Calculated properties

Si dangling bond (backed by three O) with added H near the interface of SiO2 on Si0.75Ge0.25(110) strained to Si, 4.3 Å into the amorphous SiO2 from interface 2
functional: hybrid DFT (HSE06)
remark: one site in one model; a lower structure may be missing; this method missed its lab check
binding energy (positive if bound) relative to interstitial H 5.2 Å into the amorphous SiO2 (Fermi level at the VBM of Si0.75Ge0.25): 2.29 eV
binding energy (positive if bound) relative to interstitial H 5.2 Å into the amorphous SiO2 (Fermi level at mid-gap of Si0.75Ge0.25): 3.19 eV
binding energy (positive if bound) relative to interstitial H 5.2 Å into the amorphous SiO2 (Fermi level at the CBM of Si0.75Ge0.25): 3.75 eV

β-Si3N4(0001) with 6.0 Si-H and 6.0 NH per nm², band of the bend of NH bonded to two Si (mixed with the antisymmetric Si-N stretch of NH bonded to two Si; 9 modes per cell), 1.5 nm² cell
functional: r²SCAN+rVV10
remark: such values missed their lab check in r2SCAN+rVV10
harmonic wavenumber (intensity-weighted mean): 1158 cm-1
harmonic wavenumber with D in place of H: 1020 cm-1

gaseous CFBr2I⁻, doublet, anion of: dibromofluoroiodomethane
functional: ωB97X-D3(BJ)
zero-point energy: 0.201 eV
lowest harmonic wavenumber: 48 cm-1
highest harmonic wavenumber: 1050 cm-1

monoclinic gallia, Ca_Ga, octahedral Ga site, charge -1, no free-carrier scattering, 1e20 defects/cm³
functional: HSE06 (partly with r²SCAN force constants) + T-matrix and Boltzmann transport
remark: the same calculation in r2SCAN missed its lab check on dopants that give free carriers; the defect's scattering is probably a little low; the longest shear waves are probably too slow
mean phonon-defect scattering rate from the force-constant change alone (1 THz): 0.22 ns⁻¹

α-cristobalite SiO2(101) with 4.9 single silanols per nm², gain peak (mostly the Si-H stretch of SiH3 bonded to O) in the infrared difference spectrum (after less before, reacting groups only, field normal to the surface, 20 cm-1 line width) of the step Hf-O-H* + SiH3(NiPr2) → Hf-O-SiH3* + HNiPr2 (earlier: HfCl4 binds at O-H and loses Cl as HCl, then H2O replaces the grafted group's Cl with OH, releasing HCl (three times)), 1.6 nm² cell
functional: r²SCAN+rVV10
remark: not checked against measurements; the product may have lower forms
infrared intensity gained (per cell, as that of one line of the same height): 100 km/mol

wurtzite Ga0.67Sc0.33N(0001) capacitor with short-circuited Al(111) electrodes, 8 cation planes thick, ordered alloy with zigzag chains of the rarer cation, fcc Al strained to fit the film, single domain
functional: RPBE on r²SCAN+rVV10 geometries
remark: not checked against measurements; an electrode reconstructed; an interface reacted
out-of-plane electric field in the film (negative if it opposes the polarization): 1.3 MV/cm

three-Ga-backed N dangling-bond trap near the Al2SiO5-on-GaN(0001) interface, 1.1 Å into the GaN from interface 2, the N face, (000-1), of GaN against Al2SiO5, total charge 0, reaction: N• + H2 → N-H + H
functional: HISS
remark: one path at one site in one model; the start was held apart, and is no minimum; the released atom ends up bonded, not free; a doubtful saddle; no saddle lies above both ends; not checked against measurements
forward barrier: 0.00 eV

amorphous InGaZnO4 of low density (5.53 g/cm³), O atom (bonded to 2 In, 1 Ga and 1 Zn; 3.91 Å from the defect) at interstitial H (charge +1; as a hydroxyl; nearest metals Zn at 2.3 Å, Zn at 2.4 Å, In at 2.5 Å, Ga at 2.7 Å and Ga at 3.4 Å)
functional: LAK on r²SCAN geometries
remark: such values missed their lab check; a learned potential made the glass
quadrupole coupling C_Q of ¹⁷O: 3.20 MHz

the gas-phase dissociative ionization e⁻ + La(OH) → La⁺ + OH + 2 e⁻
functional: B2GP-PLYP-D3(BJ)//ωB97X-D3(BJ)
remark: not checked against measurements; an atom's spin-orbit lowering may be too small
thermochemical threshold energy at 0 K: 10.99 eV

amorphous In-Ga-Zn oxide (In:Ga:Zn = 5:1:6), O atom (bonded to 2 In, 1 Ga and 1 Zn; to 1 In, 1 Ga and 1 Zn without the defect; 2.81 Å from the defect) at an O vacancy (charge 0; the missing O was bonded to 1 In, 1 Ga and 1 Zn; nearest metals Ga at 1.5 Å, Zn at 1.7 Å, In at 2.4 Å, Zn at 3.2 Å and In at 3.7 Å)
functional: DFT (r2SCAN)
remark: such values missed their lab check; a learned potential made the glass
quadrupole coupling C_Q of ¹⁷O: -3.45 MHz
field-gradient asymmetry η: 0.83

diamond cubic Si (space group Fd-3m), In on Si's site next to In on Si's site, charge -1, spin 1/2, about D3d symmetry, nucleus: Si with 4 Si at 2.34 to 2.37 Å, 3.71 Å from the atom with the most spin, mean of 6 alike
functional: DD-PBE0 on HSE06 geometries
remark: the isotropic part lacks core polarization
isotropic ²⁹Si hyperfine coupling a: -17.3 MHz
axial ²⁹Si hyperfine coupling b (A∥ = a + 2b): -2.94 MHz

P on the Si site at the Σ11 (113)[1-10] symmetric tilt grain boundary in fluorite NiSi2, one solute atom per 0.72 nm²
functional: RPBE
remark: not checked against measurements
segregation energy from a substitutional site in bulk NiSi2 (negative if bound) (most stable site): -0.55 eV